Within ωB97M-V//ωB97X-D3(BJ), the gas-phase dissociative electron attachment e⁻ + Ru(MeCp) → Ru⁻ + MeCp (remark: not checked against measurements; an atom's spin-orbit lowering may be too small) is found to have a thermodynamic threshold energy at 0 K of 2.31 eV. CO2 adsorbed on Ir(111) precovered with 13.6 F per nm² (1.03 nm² cell) was studied in rev-vdW-DF2 (remark: this method missed its lab check on clean surfaces), where its adsorbate binding energy (negative = attractive) equals -0.75 eV. an extra Na atom in amorphous fluorosilicate glass (SiOF) with 7% F (charge +1, Fermi level at the gap centre, ⟨lowest-energy site⟩ averaged over the simulation cells) was studied in r²SCAN+rVV10 on r²SCAN geometries (remark: not checked against measurements; the glass is a bond-switching model), where its solution energy with respect to elemental bulk Na equals -2.03 eV and its E_sol (ref. free Na atom) equals -3.17 eV. the gas-phase reaction NbCp(CO)4 → Nb(CO)4 + Cp was studied in a collision-limit estimate on r²SCAN-D4//PBE0-D3(BJ) with Lindemann falloff (remark: not checked against measurements), where its upper bound on the rate constant as log10(k/s⁻¹), 300 °C, 100 Pa N2 equals -17.7. Within HSE06 on r²SCAN geometries, the non-dissociated screw dislocation in boron arsenide (F-43m) (Burgers vector 1/2⟨110⟩, line along ⟨110⟩, core structure: glide set, reconstructed with a double period, dipole array with cores 17 Å apart) (remark: the same calculation in r2SCAN missed its lab check; the lowest core is split in two, so its energy depends on the cell) is found to have an excess core energy per unit length over the most stable r2SCAN core structure of 0.096 eV/Å. Within HSE06 on r²SCAN geometries, a Zn atom (bonded to 4 O at 1.93 to 2.08 Å) in low-density amorphous structure of InGaZnO4 at 4.75 grams per cubic centimetre (quenched sample no. 1, free of defects) (remark: such values missed their lab check; a learned potential made the glass) is found to have a ⁶⁷Zn quadrupole coupling constant (C_Q) of 23.5 MHz. scandium trialuminide (Pm-3m) was studied in r2SCAN (remark: not checked against measurements), where its bulk ballistic G/A along [110] (T = 300 K) equals 0.571 ×10¹⁵ S/m². Within RPBE on rescaled rev-vdW-DF2 geometries, a single molybdenum atom substituted into the tungsten lattice 1.5 Å beneath the (100) face (remark: the same calculation in rev-vdW-DF2 missed its lab check on pure metals) is found to have a ΔE_sub (Mo from Mo(s), W to W(s)) of -0.04 eV and a solute segregation energy (zero at the corresponding site 4.6 Å deep, negative where this site is more stable) of 0.00 eV. CH3CH(CH3)NCH2/NiSi(010) (Ni/Si-terminated, axis convention b < a < c) was studied in rev-vdW-DF2 (remark: this method missed its lab check), where its adsorbate binding energy (negative = attractive) equals -2.52 eV and its reaction energy to form it from the gases CH4, NH3 and H2 equals 1.65 eV. a single gas-phase pair of neutral Ar and Au atoms (head-on impact, CM-frame energies, lowest electronic state obtained) was studied in scalar-relativistic ωB97M-V (remark: not checked against measurements), where its r_min(E = 1 eV) equals 2.233 Å, its r_min(E = 3 eV) equals 1.944 Å, its r_min(E = 10 eV) equals 1.649 Å, its r_min(E = 30 eV) equals 1.385 Å, its r_min(E = 100 eV) equals 1.095 Å and its r_min(E = 300 eV) equals 0.854 Å. Within ωB97M(2)//PBE0-D3(BJ), the gas-phase reaction Zr(MeCp)F3 → Zr(MeCp)F2 + F (remark: not checked against measurements) is found to have a bond strength as the dissociation enthalpy at T = 298 K of 625.5 kJ mol⁻¹. a single Ti adatom on the Si-terminated (021) surface of C49-TiSi2 (unreconstructed) was studied in r2SCAN (remark: not checked against measurements; uses lower magnetic states in which it wasn't relaxed; another, rearranged cut of this plane is lower; this ideal face wouldn't be stable in equilibrium), where its Vineyard attempt frequency along [100] equals 14 THz and its magnitude of the imaginary frequency at the saddle point, along [100] equals 3.6 THz. An In atom (bonded to 6 O at 2.03 to 2.29 Å) in non-crystalline In–Ga–Zn oxide with [In]:[Ga]:[Zn] = 3:1:1 (quenched sample no. 2, free of defects) was studied in LAK on r²SCAN geometries (remark: such values missed their lab check, which had only other elements; a learned potential made the glass), where its indium-115 quadrupolar coupling C_Q equals 192 MHz. gaseous Al2Cl6⁻ (doublet, rearranged, anion of: aluminium trichloride dimer) was studied in ωB97X-D3(BJ), where its Al-Al internuclear distance equals 2.760 Å and its smallest Al–Cl separation equals 2.125 Å. Within RPBE on rescaled PBEsol geometries, titanium mononitride (1 0 0) (Fm-3m) (unreconstructed surface) (remark: not checked against measurements) is found to have a specific surface energy of 1.0 J m⁻². CsCl-type LuZn was studied in PBEsol + Boltzmann transport with electron-phonon scattering (remark: the same calculation in r2SCAN missed its lab check), where its phonon contribution to the electrical resistivity at 295 K equals 27.3 μΩ cm and its electron mean free path at 295 K, ρλ/ρ_ph equals 3.80 nm.